crystal & system & method & remark & result \\
\hline
otherwise chlorine-terminated Ge(001) 2x1 surface & reaction GeH4(g) → GeH3* + H* (dissociative adsorption) at the two atoms of one dimer (bare Ge and bare Ge), 2.56 nm² surface cell & rev-vdW-DF2//r2SCAN+rVV10 & not checked against measurements & adsorption energy before reaction (negative if bound) -0.59 eV; reaction energy ΔE, separated reactants → product, at the most favorable site found -1.48 eV \\
Cl:Si(001)-2×1 & reaction BH3(g) + Cl* → BH2* + HCl(g) (exchange with a surface group; the two bonds swap partners) at a surface Si atom, 2.36 nm² supercell & HSE06-D3(BJ)//r2SCAN+rVV10 with a CCSD(T) cluster correction & not checked against measurements & reactant adsorption energy (negative if bound) -0.16 eV; overall reaction energy ΔE (isolated reactants → isolated products) 0.73 eV; energy of reaction with all products still adsorbed, relative to the isolated reactants 0.42 eV; energy change on desorption of the product molecule (adsorbed → gas) 0.32 eV \\
NH$_2$-functionalized α-cristobalite SiO$_2$(101) with 4.9 groups/nm² & reaction N-H* + Si2Cl6 → N-Si(SiCl3)Cl2* + HCl (first ligand exchange; SiCl3 = trichlorosilyl), 1.63 nm² surface cell & ωB97M-V//r2SCAN+rVV10 with a CCSD(T) cluster correction & not checked against measurements; the surface is metastable, as it has a lower form & adsorption energy before reaction (negative if bound) -0.89 eV; reaction energy ΔE, separated reactants → separated products -0.38 eV; E(adsorbed products) − E(separated reactants), before desorption -0.71 eV; energy needed to release the adsorbed product into the gas phase 0.34 eV \\
α-AlF$_3$(01$\bar{1}$2) at the pentacoordinated surface site & ligand transfer F* + Hhfac → hfac* + HF, which hands hfac to a top Al atom (originally bonded to 5 F), 1.92 nm² surface cell & RPBE//r2SCAN+rVV10 & not checked against measurements & adsorption energy before reaction (negative if bound) -0.34 eV; overall reaction energy, separated reactants to separated products 0.38 eV \\
2×1 reconstruction of the clean Si(001) surface & reaction PH3(g) → PH2* + H* (dissociative adsorption) at the two atoms of one dimer (bare Ge and bare Ge), 2.36 nm² surface cell & HSE06-D3(BJ)//r2SCAN+rVV10 & not checked against measurements; the adsorbed state is at another site & adsorption energy before reaction (negative if bound) -1.42 eV \\